Computed values

1. mcbirneyite (copper(II) orthovanadate): r2SCAN+U Λ_50 (r2SCAN+U phonon BTE, 300 K) 6.6 nm, relative weight of four-phonon processes in the scattering of heat-conducting phonons at 300 K (r2SCAN+U Boltzmann transport) 21.9 %
2. ScWO4 in Cmmm: r2SCAN+U Λ_50 (r2SCAN+U phonon BTE, 300 K) 37.0 nm, relative weight of four-phonon processes in the scattering of heat-conducting phonons at 300 K (r2SCAN+U Boltzmann transport) 5.1 %
3. clinopyroxene SrMnGe2O6: r2SCAN+U Λ_50 (r2SCAN+U phonon BTE, 300 K) 32.2 nm, relative weight of four-phonon processes in the scattering of heat-conducting phonons at 300 K (r2SCAN+U Boltzmann transport) 5.0 %
4. CaCoTi(AsO4)3 in R3c: r2SCAN+U Λ_50 (r2SCAN+U phonon BTE, 300 K) 3.8 nm, relative weight of four-phonon processes in the scattering of heat-conducting phonons at 300 K (r2SCAN+U Boltzmann transport) 27.6 %